Computed values

Task: estimate the PBEsol result for Al5 Ca1 Hf1 Sb5 in Cm, monoclinic.
Answer: lattice parameter a 13.85 angstrom, lattice constant b 3.994 angstrom, unit cell dimension c 11.00 angstrom, ρ 5.873 g/cm^3, average nearest-neighbor distance 2.815 angstrom and β (conventional cell) 116.5 deg

Q: What does PBE+U give for Co2 Cs2 Ga2 O7 in C2/m, monoclinic?
A: The lattice parameter a is 10.43 angstrom, the lattice constant b is 6.033 angstrom, the unit cell dimension c is 9.688 angstrom and the β (conventional cell) is 90.10 deg.

Q: What does r2SCAN give for ZrTiTa2Si2 in Amm2 (at 9 GPa)?
A: The lattice parameter a is 4.390 angstrom, the lattice constant b is 3.613 angstrom, the unit cell dimension c is 12.12 angstrom, the ρ is 9.624 g/cm^3, the average nearest-neighbor distance is 2.573 angstrom and the shortest Si–X distance (X in the first shell) is 2.519 angstrom.

Task: estimate the PBEsol result for Ba2 Cd1 S6 Te1 in I4/m, tetragonal (pressurized to 1.5 GPa).
Answer: lattice parameter a 6.604 angstrom, unit cell dimension c 11.43 angstrom, ρ 4.713 g/cm^3, average nearest-neighbor distance 2.662 angstrom, shortest Te–X distance (X in the first shell) 2.584 angstrom and longest Te–neighbour distance in the first coordination sphere 2.662 angstrom